## hcp Ru(0001) / 3 atomic planes of Ta-terminated WC-type TaN(0001) / hcp Ru(0001) junction, layers given from bottom to top, coincidence supercell of 16:13:16 surface cells, strain ≤ 1.4%, close-packed directions rotated by 14° then 14° from one crystal to the next
DFT-r2SCAN results
remark: an idealized interface; a layer is distorted or partly rebuilt; a lower structure may exist
electrons lost per unit area by the lower Ru (Bader analysis, negative if gained): -5.4 e/nm²
Bader charge per area on the TaN (positive = electron deficit): 10.9 e/nm²
Bader charge per area on the upper Ru (positive = electron loss): -5.4 e/nm²